Calculations on the (100) TaNi2Al5 surface (space group I4/mmm, no. 139) (3.9 Å slab) with PBEsol yield a density of states within about 0.2 eV of the Fermi level of 0.540 states/eV per atom.
With HSE06, we obtain for Yb2CdS4 (space group I41/amd) a density of states within about 0.4 eV of the Fermi level of 0.532 states/eV per atom.
Calculations on V2Ru3Ir3 (space group P-6m2) with optB88-vdW yield a density of states within about 0.4 eV of the Fermi level of 1.058 states/eV per atom.
Calculations on substitutional selenium on the sulfur site (next to 3 Al and 1 Zn) in ZnAl5S8 (space group F-43m, no. 216) (1-in-32 replacement) with HSE06 (remark: doubtful) yield a density of states within about 0.4 eV of the Fermi level of 0.144 states/eV per atom.
Calculations on the (10-10) Pb2CdSe3 surface (space group P-3m1, no. 164) (14.6 Å slab) with HSE12 yield an electron affinity of 3.6 eV.
Calculations on substitutional aluminum on the zinc site in Zr5ZnSn3 (space group P63/mcm, no. 193) (1-in-4 replacement) with PBEsol yield a density of states within about 0.4 eV of the Fermi level of 0.685 states/eV per atom.
With r²SCAN, we obtain for the (100) surface of FePtCu2 (space group I-4m2) (3.7 Å film) (remark: doubtful) a spin polarisation near the Fermi level of -56.90 %.
Calculations on YInI6 (space group C2, no. 5) with rVV10 yield a volume of 41 Å³/atom.